DFT results

WC gives NbPt₃ (space group I4/mmm) an electronic density of states near the Fermi level (within about 0.2 eV) of 0.522 states/eV per atom and an average electron speed at the Fermi level of 4.613 10⁵ m/s. optB88-vdW predicts that Ca₃ZnAl₃Cd₂ (space group P-62m) has an electronic density of states near the Fermi level (within about 0.2 eV) of 0.407 states/eV per atom. revTPSS predicts that Ti₃Pt₂Au (space group P4/mmm) (using the Sc₃Pt₂Au cell parameters) has an electronic density of states near the Fermi level (within about 0.2 eV) of 1.354 states/eV per atom, a spin polarization near E_F of 31.77 % and a max. atomic spin moment m_s of 0.775 μB. DFT (r2SCAN) predicts that Mo4ZnGeC2 (space group P-6m2) has an electronic density of states near the Fermi level (within about 0.2 eV) of 0.455 states/eV per atom. hybrid DFT (HSE06) gives BaLaN₄ (space group C2) an electronic density of states near the Fermi level (within about 0.2 eV) of 0.382 states/eV per atom. DFT (PBEsol) gives Hf₂WPt (space group Fm-3m) an electronic density of states near the Fermi level (within about 0.2 eV) of 0.285 states/eV per atom, an average electron speed at the Fermi level of 4.256 10⁵ m/s, a Hill-averaged shear modulus G_H of 86.57 GPa, a Hill-averaged Young's modulus of 226.9 GPa, an elastic constant C11 of 309.7 GPa and an elastic constant C12 of 144.4 GPa. DFT (PBEsol) predicts that La2InGa3Al4 (space group Amm2) (+0.8% uniaxial strain along [001]) has an electronic density of states near the Fermi level (within about 0.2 eV) of 0.506 states/eV per atom, a strain energy E_s of 0.322 meV per atom and a σ (uniaxial, tension positive) of 0.423 GPa. DFT (PBEsol) gives YPtNi (space group Imma) (remark: doubtful: the average over energy may be far from the value at the Fermi level itself, and can even change the other way) an electronic density of states near the Fermi level (within about 0.2 eV) of 0.538 states/eV per atom.